HSE06 hybrid DFT gives Sr on Hf's site next to Sr on Hf's site in HfO2 (Pca21) (charge -1, spin 1/2, about C1 symmetry, nucleus: Hf with 7 O at 2.04 to 2.22 Å, 2.1 Å from the atom with the most spin) (remark: the electron may be partly the host's own; the isotropic part lacks core polarization) a ¹⁷⁷Hf HFC principal value Aii (lowest in magnitude) of -22.6 MHz, an intermediate-magnitude principal value of the ¹⁷⁷Hf hyperfine tensor of -24.7 MHz and a ¹⁷⁷Hf HFC principal value Aii (greatest in magnitude) of -26.6 MHz. HSE06 hybrid DFT predicts that substitutional Y on the Zr site paired with substitutional Y on the Zr site in ordered Hf0.5Zr0.5O2 (Pc) (polar orthorhombic phase, Hf and Zr in alternate (001) planes, charge -1, spin 1/2, about C1 symmetry, nucleus: Hf with 7 O at 2.05 to 2.21 Å, 2.17 Å from the atom with the most spin) (remark: this charge is never the stable one; the isotropic part lacks core polarization) has a ¹⁷⁷Hf HFC principal value Aii (lowest in magnitude) of -18.3 MHz, an intermediate-magnitude principal value of the ¹⁷⁷Hf hyperfine tensor of -19.7 MHz and a ¹⁷⁷Hf HFC principal value Aii (greatest in magnitude) of -20.9 MHz.